Formula	Symmetry	System	Theory	Remark	Result
orthorhombic SbSeI	Pnma, orthorhombic	-0.5% uniaxial strain along [100]	PBEsol+D3(BJ)	doubtful: it includes the strain energy of another functional's geometry	energy relative to the unstrained cell -0.864 meV/atom
tetragonal GeS₂	I4̄2d, tetragonal	-	DFT-LDA	without LO-TO splitting	highest zone-center phonon 401 cm⁻¹